We ran r²SCAN+D3(BJ) on a two-dimensional crystal of AgCrO<sub>3</sub>F (space group C2/m) (1 layer) and found that its hole mass (harmonic mean over directions) is 1.496 m_e.
When BaZrNb<sub>2</sub>O<sub>8</sub> (space group P-3m1) is calculated with r2SCAN, the hole mass (harmonic mean over directions) is 2.876 m_e.
When Ta2VO6 (space group P-31m) is calculated with LDA+U (remark: doubtful), the hole mass (harmonic mean over directions) is 3.228 m_e.
We ran r2SCAN on ordered Zn<sub>0.625</sub>Cd<sub>0.375</sub>S<sub>0.25</sub>Se<sub>0.5</sub>Te<sub>0.25</sub> (space group Cm) and found that its hole mass (harmonic mean over directions) is 0.262 m_e and its energy of mixing from Cd4SSe2Te and Zn4SSe2Te in the Amm2 structure is 19.67 meV/atom.
When ordered Cd<sub>0.125</sub>Hg<sub>0.125</sub>Zn<sub>0.75</sub>Te (space group Cm) is calculated with r2SCAN, the hole mass (harmonic mean over directions) is 0.270 m_e.
We ran mBEEF on MgGa<sub>2</sub>GeN<sub>4</sub> (space group I-42m) and found that its hole mass (harmonic mean over directions) is 0.557 m_e.
We ran rVV10 on Sc₂SeSTe (space group Cm, monoclinic) (remark: doubtful: the gap is so narrow that the bands may be inverted) and found that its hole mass (harmonic mean over directions) is 0.449 m_e.
When Ba2TeH2 (space group I4/mmm) is calculated with LDA (remark: doubtful), the hole mass (harmonic mean over directions) is 0.769 m_e.